[r2SCAN] Ti₃WSi₄As₄ in #99: calculated energy band gap = 0.00 eV
[r2SCAN+U] Sr6CuFe2WO14 in C2: first-stage gravimetric O₂ release capacity = 0.7 %
[r2SCAN] Ga9Ge2SiBiAs5 in Cm, (100) surface (remark: on the GaAs side of (100), O next to Ga, H to As): H₂O dissociation barrier relative to the adsorbed molecule at the r2SCAN level = 1.07 eV, ΔE‡_diss from H₂O(g) (r²SCAN) = 0.40 eV, E_ads(dissociated H₂O, adjacent fragments, r2SCAN) = -0.25 eV, TS energy for H₂O bond scission calculated with the r2SCAN meta-GGA = 0.4 eV
[r2SCAN+rVV10] SrGa2S4 in Fddd: modulus of rigidity (G) = 27 GPa, Young's modulus of elasticity = 67 GPa
[RPBE] Ce₂Y₂FeCo₃Si₄(001) surface in #35: N adsorption energy (RPBE) = -1.14 eV
[HSE06] Ba₇Ti₄O₁₅ (barium titanium oxide) in #139: calculated energy band gap = 3.21 eV
[r2SCAN+rVV10] La₂GeSb in #131: formation energy = -1.09 eV/atom
[r2SCAN+rVV10] tin(IV) selenite in #147: bulk modulus = 32 GPa